{"formula": "wurtzite indium(III) nitride", "sg": "P6_3mc", "case": "ε_biax = -2.25% in the (11-20) plane, all other strains zero", "xc": "GFN1-xTB (tight binding)", "strain energy Es [meV per atom]": 10.26, "⟨σ∥⟩ (tension positive) [GPa]": -4.415}